Sn4Bi (space group P21/c) | r2SCAN+rVV10 | avg. Bader vol. (Sn) 27.8 Å³ | avg. Bader vol. (Bi) 32.1 Å³
Cu$_{3}$Ir$_{4}$O$_{12}$ (space group Im$\bar{3}$) | r2SCAN+U | wavelength of the dip in reflectivity 680 nm | dip reflectivity R$_{dip}$ 15 %
ZnGa$_{4}$Al (space group C2/c) | DFT-r2SCAN | ρλ along the worst axis 9.17 ×10⁻¹⁶ Ω m²
BaYMnSe4 (space group P-1) | r2SCAN+rVV10 | electron effective mass for density of states calculations 2.2 m₀ | N$_{C}$ (300 K) 8.4e+19 per cm³ | CB1–CB2 separation within the CBM spin channel 0.00 eV | hole mass 0.61 m₀ | hole DOS effective mass 3.4 m₀ | N$_{v}$ at 300 K 1.6e+20 per cm³